{"compound": "amorphous In-Ga-Zn-O (In:Ga:Zn = 2:1:1)", "system": "hydroxyl's O at an O vacancy holding two H (charge +2)", "method": "r2SCAN ΔSCF", "remark": "a learned potential made the glass; some sites include a lasting rearrangement of the glass", "1σ width of the O 1s core-level shift (CLS) distribution for 8 sites [eV]": 0.36}
{"compound": "amorphous Ga-Zn-O with Ga:Zn = 1:2", "system": "hydroxyl's O at an O vacancy holding two H (charge +2)", "method": "HSE06 ΔSCF on r2SCAN geometries", "remark": "a learned potential made the glass; some sites include a lasting rearrangement of the glass", "1σ width of the O 1s core-level shift (CLS) distribution for 7 sites [eV]": 0.58}
{"compound": "amorphous Ga-Zn oxide (Ga:Zn = 5:1)", "system": "O atom (of those within 4 Å) whose 1s level changes most at interstitial H (charge -1)", "method": "LAK ΔSCF on r2SCAN geometries", "remark": "not checked against measurements; a learned potential made the glass; some sites include a lasting rearrangement of the glass; most sites probably have a lower form", "1σ width of the O 1s core-level shift (CLS) distribution for 32 sites [eV]": 0.52}